Calculated properties

We ran transition-state theory on r2SCAN+rVV10 on the reaction W(CO)6 → W(CO)5* + CO* (dissociative adsorption) on bare Re(0001) (1.05 nm² cell) (remark: this method missed its lab check on barriers; a barrierless path may exist; a higher saddle may lie on the way; a lower path may exist; the saddle may be that of another motion) and found that its base-10 logarithm of the rate constant (s⁻¹) at 100 °C, with the adsorbed state as the initial state is 9.2, its base-10 logarithm of the rate constant (s⁻¹) at 200 °C, with the adsorbed state as the initial state is 9.8, its base-10 logarithm of the rate constant (s⁻¹) at 300 °C, with the adsorbed state as the initial state is 10.2 and its base-10 logarithm of the rate constant (s⁻¹) at 400 °C, with the adsorbed state as the initial state is 10.5.
We ran LAK on r2SCAN geometries on an In atom (bonded to 5 O; 3.31 Å from the defect) at interstitial H (charge +1; as a hydroxyl; nearest metals Ga at 2.6 Å, In at 2.7 Å, In at 2.8 Å, In at 2.9 Å and Zn at 3.3 Å) in amorphous 5:1:6 indium-gallium-zinc oxide (remark: such values missed their lab check, which had only other elements; a learned potential made the glass) and found that its ¹¹⁵In C_Q is 266 MHz.
When the reaction Ir(CH2CHCHCH2)(Cp)* → Ir(cyclo[CCHCHCHCH])(CH2CHCHCH2)* + H* on Ir(211) precovered with 7.7 CO per nm² (1.82 nm² of surface per periodic cell) is calculated with RPBE//rev-vdW-DF2 (remark: the reactant is unbound in this method, so this means little), the activation energy (E_a) relative to the adsorbed reactant state is 1.30 eV.
When adsorbed O on the stepped (211) face of Rh (O at 1.4 at./nm², strongest binding site) is calculated with rev-vdW-DF2, the smallest of the three oxygen vibration frequencies in the rigid-lattice approximation is 124 cm^-1, the frequency ν of the second stiffest of the three localized O modes with the host held fixed is 460 cm^-1 and the ν_max(O) (highest of 3 modes, fixed host) is 535 cm^-1.
We ran DFT-PBEsol on a single W adatom on Ru(0001) with Au in a quarter of its top layer (remark: the same calculation in r2SCAN+rVV10 missed its lab check on metal adatoms; the added element's arrangement is assumed) and found that its ΔE_ads from the free atom (negative = exothermic) is -7.749 eV.
When a substitutional Sc impurity at the Ga site adjacent to a substitutional Cd impurity at the Ga site (ScGa–CdGa) in wurtzite gallium nitride (space group P6₃mc) (charge 0, spin 1/2, about Cs symmetry, nucleus: Sc with 4 N at 2.04 to 2.07 Å, part of the defect, 5.2 Å from the atom with the most spin) is calculated with PBEsol on HSE06 geometries (remark: transition-metal guests' couplings missed their lab check), the scandium-45 isotropic hyperfine constant is 4.90 MHz and the b(⁴⁵Sc) (where A_∥ = a + 2b) is 1.67 MHz.
We ran DFT-r2SCAN on N substituting for O near the a-HfO₂/a-InGa₃Zn₂O₈ interface (at a depth of 0.6 Å in amorphous InGa₃Zn₂O₈ from interface 1) (remark: one site in one model; the glass itself may hold the carrier; includes a wider rearrangement of the stack; the same calculation in HSE06 missed its lab check) and found that its trap energy E_T − E_V for the +3/+2 transition, with respect to the a-InGa₃Zn₂O₈ valence band is 1.37 eV.
When a stack of 6 WSe₂ monolayers in AbA/BcB/AbA/BcB/CaC/AbA order from the bottom (stacking listed bottom to top, anions in uppercase) is calculated with HSE06-D3(BJ) on r2SCAN+rVV10 geometries (remark: not checked against measurements), the electrostatic potential offset between vacuum plateaus (top minus bottom) is -136.7 mV and the out-of-plane 2D polarization (positive upward) is -1.21 pC/m.
We ran rev-vdW-DF2//r2SCAN+rVV10 on the ligand transfer F* + AlCl(CH3)2 → CH3* + AlFCl(CH3), which hands CH3 to a top Ga atom (originally bonded to 3 F and 2 O; already with 1 CH3 in place of as many F) on F-terminated β-Ga₂O₃(010) (11.6 F/nm²) (simulation cell with a 1.37 nm² cross-section parallel to the surface) (remark: not checked against measurements; the surface is metastable, as it has a lower form) and found that its energy of the most strongly bound state found relative to the separated reactants is -3.08 eV.
We ran TASK on r2SCAN+rVV10 geometries on a short-circuited metal-insulator-metal stack (metal: Pt(111), insulator: wurtzite Al₀.₆₇Sc₀.₃₃N(0001)) (8 cation planes thick, ordered alloy with zigzag chains of the rarer cation, fcc Pt strained to fit the film, single domain, with 1/3 F added for each outermost cation at its top interface, polarized toward the top interface) (remark: not checked against measurements) and found that its top-interface CBO shift from the stoichiometric-interface value is -1.42 eV.
We ran DFT-PBEsol on diffusion of the Al vacancy along the coincidence interface of Al3Sc(111) with N-terminated wurtzite AlN(000-1) (lattices matched 4:13 by surface cells, in-plane rotation 13.9°, AlN lattice strained to fit by 3.2% and 3.2%) (remark: the same calculation in r2SCAN missed its lab check; an idealized interface) and found that its segregation energy relative to the same defect in bulk Al₃Sc (negative = favourable) is -0.76 eV.
We ran rev-vdW-DF2 on an ordered monolayer of the phosphonic acid C10H6F17O3P (R-PO(OH)2 → RPO3H* + ½ H2, R = 1H,1H,2H,2H-perfluorodecyl) on bare Al(111) (2.42 molecules per nm², 1 per cell) (remark: not checked against measurements; a thicker slab binds a little more weakly) and found that its average reaction energy per adsorbate (uncoated surface and gas as reference, negative = favourable) is -3.08 eV and its reaction energy per unit area relative to the uncoated surface and gas-phase molecules (negative = favorable) is -7.5 eV/nm².
We ran PBEsol on HSE06 geometries on a substitutional Pb impurity at the Al site (PbAl) in α-alumina (space group R3̄c) (charge 0, spin 1/2, about C3 symmetry, nucleus: Al with 6 O at 1.83 to 2.01 Å, 3.37 Å from the atom with the most spin, mean of 3 alike) (remark: the isotropic part lacks core polarization) and found that its isotropic hyperfine parameter a for ²⁷Al is -2.88 MHz and its ²⁷Al anisotropic hyperfine constant b (A∥ = a + 2b) is 0.43 MHz.
When an O atom (bonded to 2 In and 1 Ga at 1.82 to 2.15 Å) in a-In-Ga-O (cation ratio In:Ga = 1:1) (non-defective cell, melt-quench realization 6) is calculated with r2SCAN with semicore states (remark: such values missed their lab check; a learned potential made the glass), the C_Q (e²qQ/h) of ¹⁷O is 5.20 MHz.
When interstitial H in amorphous In-Ga-Zn oxide (In:Ga:Zn = 1:2:1) (171-atom sample no. 2) is calculated with DD-PBE0 + transition-state theory with r2SCAN prefactors (remark: a learned potential made the glass; the activation energy is too high, to judge by measurements), the activation energy E_a for diffusion of the defect with charge +1 between 100 and 400 °C is 1.19 eV and the log₁₀(D₀ / cm² s⁻¹) for charge state +1, 100–400 °C is -2.4.
When an O atom (bonded to 3 In; 3.33 Å from the defect) at an O vacancy holding one H (charge +1; as H on metal; the missing O was bonded to 3 In and 1 Ga; nearest metals Ga at 2.0 Å, In at 2.1 Å, In at 2.2 Å, In at 2.4 Å and In at 3.6 Å) in amorphous In-Ga oxide (In:Ga = 3:1) is calculated with DFT-r2SCAN (remark: such values missed their lab check; a learned potential made the glass), the C_Q (e²qQ/h) of ¹⁷O is 5.60 MHz and the electric-field-gradient (EFG) asymmetry η is 0.36.